When neutral N_{i} in cuprostibite (dicopper antimonide) (supercell of 24 atoms) is calculated with PBE+D3(BJ), the electronic DOS in a window of about ±0.4 eV centered on the Fermi energy is 0.328 states/eV per atom.
We ran r2SCAN on B2 RhAl and found that its electronic DOS in a window of about ±0.4 eV centered on the Fermi energy is 0.264 states/eV per atom.